First-principles data

crystal & symmetry & case & method & remark & ⁹¹Zr anisotropic hyperfine coupling constant b (A∥ = a + 2b) [MHz] \\
\hline
monoclinic ZrO2 & P21/c & Nb on Zr's site next to interstitial F, charge +1, spin 1/2, about C1 symmetry, nucleus: Zr with 7 O at 2.07 to 2.26 Å, 2.2 Å from the atom with the most spin & DD-PBE0 on HSE06 geometries & a lower, rearranged state exists; the isotropic part lacks core polarization & 0.54 \\
ordered Hf$_{0.5}$Zr$_{0.5}$O$_2$ & Pc & pair made of a F substitutional on O and a F substitutional on O, polar orthorhombic phase, Hf and Zr in alternate (001) planes, charge +1, spin 1/2, on the O site with 1 Hf and 2 Zr at a mean 2.11 Å and the O site with 2 Hf and 1 Zr at a mean 2.11 Å, about C1 symmetry, nucleus: Zr with 7 O at 2.03 to 2.30 Å, 3.47 Å from the atom with the most spin & DD-PBE0 on HSE06 geometries & hardly checked against measurements for such a metal; this charge is never the stable one; the orbital term is left out, and may be large; the isotropic part lacks core polarization & 0.64 \\